Calculated properties

compound & space group & system & functional & remark & result \\
\hline
AuSnSb & P$\bar{4}$3m, no. 215 & - & PBEsol & - & mean atomic volume 25.3 A^3/atom \\
HgN$_3$ & P2$_1$/c, no. 14 & P = 0.5 GPa & B1WC & - & calculated minimum direct band gap 3.580 eV \\
Nb$_3$B$_2$ & P4/mbm, no. 127 & (001)-plane biaxial strain: +2.4%, cell clamped out of plane & BEEF-vdW & - & DOS near E$_F$ (about ±0.2 eV) 0.289 states/eV per atom \\
D022 VAl3 & I4/mmm & - & r2SCAN & - & mean atomic volume 14.4 A^3/atom \\
fcc NpH$_2$ & - & +1.6% equibiaxial strain in (001) & HSE06 & not the ground state & calculated band gap E$_g$ 0.00 eV \\
PdSiS & Pca2$_1$, no. 29 & - & r2SCAN & - & calculated density 5.605 g cm⁻³; average nearest-neighbor distance 2.250 Å; lattice constant a 5.804 Å; b-axis length 5.930 Å; lattice constant c 5.734 Å; avg. NN distance at the Si site (4 neighbors) 2.344 Å \\
CePtSi & P6$_3$/mmc, no. 194 & - & SCAN0 & - & mean atomic volume 19.6 A^3/atom \\
SbBS & R$\bar{3}$m, no. 166 & - & mBEEF & doubtful: it includes the strain energy of another functional's geometry & formation enthalpy 0.48 eV atom⁻¹ \\
AlAgMo2O8 & P-3m1, no. 164 & - & r2SCAN & - & formation enthalpy -2.11 eV atom⁻¹ \\
Rh5Al3 & Cmmm & +1% biaxial strain in the (001) plane & MACE-MPA-0 (machine-learned potential) & - & strain-induced change in total energy 2.539 meV atom⁻¹; average in-plane normal stress (+ tensile, − compressive) 2.863 GPa \\
Cu$_3$Ni$_2$AgIn$_2$ & R3m, no. 160 & - & SevenNet-0 (machine-learned potential) & - & mean atomic volume 14.6 A^3/atom \\
Ag2CaGe & Fm-3m & - & HSEsol & - & Poisson's ratio (Voigt–Reuss–Hill average) 0.436 \\
Rh$_3$GaC & Pm$\bar{3}$m, no. 221 & - & PBEsol & - & formation enthalpy -0.15 eV atom⁻¹ \\
AuRhO$_2$ & R$\bar{3}$m, no. 166 & - & PBEsol & doubtful: two programs disagree under PBEsol & refractive index n (λ = 193 nm) 1.867 \\
Ti$_2$Ni$_4$ZnAl & P$\bar{3}$m1, no. 164 & uniaxially strained by -3.6% along [1$\bar{1}$00] & r2SCAN & - & calculated band gap E$_g$ 0.00 eV \\
Cs$_2$FeBrF$_6$ & I4/mmm, no. 139 & - & r2SCAN & - & lattice constant a 7.033 Å; lattice constant c 8.061 Å; calculated density 4.294 g cm⁻³; average nearest-neighbor distance 2.192 Å; shortest bond length from Cs to its first coordination sphere 3.256 Å; maximum first-shell Cs–neighbour separation r$_{max}$ 3.517 Å \\